crystal & case & method & computed energy band gap [eV] \\
\hline
GaCuNiRh & (110)-cut slab, approximately 8 Å thick, with Mn on the outermost Cu sites & DFT-HSE06 & 0.0 \\